Computed values

ZrTiSi4 (P2/c), neutral O interstitial, 36-atom cell, from the pure elements / PBEsol / E_f -1.70 eV
rhombohedral Cd3Hg2S3Se2 (R3m), neutral Se vacancy (VSe) (next to 4 Cd), 40-atom supercell, referenced to the pure elements / PBE / E_f 2.64 eV
tetragonal In3GaAs2Sb2 (P-4m2), neutral Ga-on-In antisite (GaIn) (next to 4 As), 32-atom supercell, referenced to the pure elements / PBE / E_f -0.01 eV
Sb4S3Te3, neutral Sb vacancy (VSb) (next to 1 S and 5 Te) in a sheet, 20-atom supercell, referenced to the pure elements / PET-OMat-S (machine-learned potential) / E_f 1.00 eV
graphite (C) (P6_3/mmc), neutral C vacancy (VC) (site 2 of 2), referenced to the elemental phases, 48 atoms per supercell, biaxial ε∥ = +3% in (0001) / LDA (remark: doubtful: it includes the strain energy of another functional's geometry) / E_f 8.29 eV
rhombohedral In2NAs (R3m), neutral In vacancy (VIn) (3-fold site), 52-atom supercell, referenced to the pure elements / PBEsol (remark: doubtful) / E_f 1.93 eV
hexagonal NbWSe4 (P-6m2), neutral W-on-Nb antisite (WNb), 24-atom supercell, referenced to the pure elements / LAK (remark: doubtful: it includes the strain energy of another functional's geometry) / E_f 0.82 eV
beta-KBiS2, neutral S vacancy (VS), 28-atom supercell, referenced to the pure elements / r2SCAN+rVV10 (remark: doubtful: it includes the strain energy of another functional's geometry) / E_f 2.65 eV
Al4SiO8 (C2/m), neutral O vacancy (next to 4 Al), 26-atom cell, from the pure elements / MACE-MPA-0+D3(BJ) (machine-learned potential) / E_f 8.01 eV
Ba2TiNbO6 (P4/mmm), neutral Ba interstitial, 30-atom cell, from the pure elements / SevenNet-0 (machine-learned potential) / E_f 10.36 eV
trigonal In2AlP3 (P3m1), neutral F in an interstitial position (F(i)), 24-atom supercell, referenced to the pure elements / PBEsol (remark: doubtful: it includes the strain energy of another functional's geometry) / E_f -2.61 eV
tetragonal Pt5Rh3 (I4/mmm), neutral Pt vacancy (VPt) (next to 8 Pt and 4 Rh), in the platinum-rich limit, using a cell of 32 atoms / r²SCAN / E_f 0.90 eV
trigonal PtSeTe (P3m1), neutral Pt-on-Se antisite (PtSe), 27-atom supercell, referenced to the pure elements / PBE (remark: doubtful: it includes the strain energy of another functional's geometry) / E_f 0.50 eV
trigonal InGaN2 (P3m1), neutral In-on-Ga antisite (InGa), 36-atom supercell, referenced to the pure elements / PBE (remark: doubtful: it includes the strain energy of another functional's geometry) / E_f 1.48 eV
PtNiSi2 (Pmc21), neutral Si vacancy (next to 4 Ni, 2 Pt and 2 Si), 32-atom cell, from the pure elements / RPBE (remark: doubtful: it includes the strain energy of another functional's geometry) / E_f 0.88 eV
cubic PdTe2 (Pa-3), neutral Pd vacancy (VPd), in the tellurium-rich limit, using a cell of 24 atoms / PBE (remark: doubtful) / E_f 0.21 eV
B82-Zr2Al, neutral Al vacancy (VAl), in the zirconium-rich limit, using a cell of 36 atoms / PET-OMat-S (machine-learned potential) / E_f 1.65 eV
orthorhombic TaMo3S8 (Pmm2), neutral S-on-Mo antisite (SMo) (site 2 of 3), 24-atom supercell, referenced to the pure elements / PBE+D3(BJ) / E_f 5.63 eV
tetragonal MgZnO2 (P-4m2), neutral Zn vacancy (VZn), 32-atom supercell, referenced to the pure elements / PBE / E_f 5.79 eV
monoclinic GeSi11 (Cm), neutral Si vacancy (VSi) (site 11 of 11), in the germanium-rich limit, using a cell of 36 atoms / PBEsol (remark: doubtful) / E_f 3.14 eV
monoclinic GeSiN2O (P2_1), neutral Li in an interstitial position (Li(i)), 30-atom supercell, referenced to the pure elements / r²SCAN (remark: doubtful: it includes the strain energy of another functional's geometry) / E_f 0.66 eV
Mg3SbBi (P3m1), neutral O interstitial, under -0.8% of biaxial strain in the (0001) plane, 45-atom cell, from the pure elements / PBEsol / E_f -3.24 eV
monoclinic SnPbSi4Ge6 (Pm), neutral Ge vacancy (VGe) (site 6 of 6), 24-atom supercell, referenced to the pure elements / r²SCAN (remark: doubtful: it includes the strain energy of another functional's geometry) / E_f 2.73 eV
monoclinic RuPtGeSi (P2_1), neutral Ru vacancy (VRu), 32-atom supercell, referenced to the pure elements / LDA (remark: doubtful: it includes the strain energy of another functional's geometry) / E_f 1.20 eV
trigonal ZrTa5C6 (P-3m1), neutral C vacancy (VC) (site 1 of 3), 48-atom supercell, referenced to the pure elements / SevenNet-l3i5 (machine-learned potential) / E_f 0.58 eV
MgCdZn2O4 (P3m1), neutral Mg vacancy, 32-atom cell, from the pure elements / PBE+D2 (remark: doubtful: it includes the strain energy of another functional's geometry) / E_f 8.30 eV
monoclinic MgZnAl4O8 (Cm), neutral O vacancy (VO) (site 1 of 8), 28-atom supercell, referenced to the pure elements / PBEsol (remark: doubtful: it includes the strain energy of another functional's geometry) / E_f 6.28 eV
monoclinic Na2AgCuO4 (Pm), neutral Cu-on-Ag antisite (CuAg), biaxial ε∥ = +0.5%, (100) plane in the ordered lattice's basis, cell size 32 atoms, μi at pure-element values / PBE+D3(BJ) (remark: doubtful: it includes the strain energy of another functional's geometry) / E_f -1.51 eV
hexagonal WMoTe4 (P-6m2), neutral H in an interstitial position (H(i)), 24-atom supercell, referenced to the pure elements / PET-OMat-S (machine-learned potential) (remark: doubtful: it includes the strain energy of another functional's geometry) / E_f 0.27 eV
monoclinic TiSiN2O (Cc), neutral Si-on-Ti antisite (SiTi), 40-atom supercell, referenced to the pure elements / PBE (remark: doubtful: it includes the strain energy of another functional's geometry) / E_f 0.63 eV
orthorhombic In2Ga4P3Sb3 (Pmm2), neutral O in an interstitial position (O(i)), 24-atom supercell, referenced to the pure elements / r2SCAN+D4 (remark: doubtful: it includes the strain energy of another functional's geometry) / E_f -1.90 eV
hexagonal CaCuP (P6_3/mmc), neutral Ca vacancy (VCa), 24-atom supercell, referenced to the pure elements / WC (remark: doubtful: it includes the strain energy of another functional's geometry) / E_f 4.11 eV